formula & case & theory & remark & energy of the lowest-energy bound state located relative to the separated reactants [eV] & E(separated products) − E(most strongly bound state found) [eV] \\
\hline
fluorinated wurtzite ZnO(10$\bar{1}$0) with 11.9 F/nm² & ligand transfer F* + SiCl(CH3)3 → Cl* + SiF(CH3)3, which hands Cl to a top Zn atom (originally bonded to 4 F and 1 O), 1.34 nm² cell & ωB97M-V//r2SCAN+rVV10 & not checked against measurements; the surface is metastable, as it has a lower form & -1.77 & 0.86 \\
fluorinated α-Al$_{2}$O$_{3}$(0001) with 10.2 F/nm² & ligand transfer F* + Al(CH3)3 → CH3* + AlF(CH3)2, which hands CH3 to a top Al atom (originally bonded to 2 O and 2 F), 1.37 nm² cell & HSE06-D3(BJ)//r2SCAN+rVV10 & not checked against measurements; the starting site has a lower form & -2.43 & 1.95 \\